First-principles data

cubic Al$_2$Y (Fd$\bar{3}$m), aluminum vacancy
functional: DFT (r2SCAN)
remark: not checked against measurements
ΔV$_m$: 3.0 Å³
Vineyard attempt frequency: 7.7 THz
magnitude of the unstable-mode frequency at the saddle point: 4.3 THz